First-principles data

r2SCAN predicts that GaAg2BSSe3 [P1, #1] (-1% equibiaxial strain in (001)) (remark: without LO-TO splitting) has a highest phonon wavenumber at q = 0 (without LO–TO splitting) of 597 cm^-1. LDA predicts that SbTe5 [P2/m] has a N(E) within ~0.2 eV of EF of 0.503 states/eV per atom, a modulus of rigidity (Hill average) of 12.77 GPa, a VRH-averaged elastic modulus E of 35.11 GPa, a Hill-averaged Poisson ratio of 0.375, an aggregate compressional wave velocity VP of 3.083 km/s and a transverse sound velocity vt of the polycrystalline aggregate of 1.379 km/s. optB88-vdW gives Mo2NbSe2Te4 [P3m1, #156] a N(E) within ~0.2 eV of EF of 0.492 states/eV per atom. PET-OMAD-S (machine-learned potential) predicts that copper germanide [Pm-3m, #221] has an aggregate compressional wave velocity VP of 4.383 km/s, a transverse sound velocity vt of the polycrystalline aggregate of 2.030 km/s and a Debye temperature from elastic constants of 295.5 K.